Computed values

RPBE at r²SCAN's lattice gives Si on Zr's site next to a vacancy of O in monoclinic ZrO2 (P21/c) (charge -1, at a 3-fold site of O, C1 symmetry) a mean distance from Si to 2 O neighbours (for the defect's Si) of 1.726 Å.